First-principles data

clean bixbyite In2O3(111) surface, etch step Br2(g) → Br (on 1 O) + Br (on 2 In) (Br2 breaking its Br-Br bond), 1.78 nm² slab model; r²SCAN+rVV10; Br-Br distance at the transition state (a bond that the reaction breaks) 2.69 Å
H-Ge(110) surface with each top Ge atom singly terminated, etch step Br2(g) → Br (on a further Ge and a further Ge) + Br (on a further H), with the surface's Ge-Ge and Ge-H parted, which frees HBr (the first reaction of Br2 near the Ge-Ge back bond of (*Ge)(*GeH)2GeH), 1.36 nm² slab model; r²SCAN+rVV10; Br-Br distance at the transition state (a bond that the reaction breaks) 2.60 Å